First-principles data

Task: estimate the SCAN result for hexagonal ordered Si0.5Ge0.5 (space group P6_3/mmc, hexagonal).
Answer: V/N 18 Å³/atom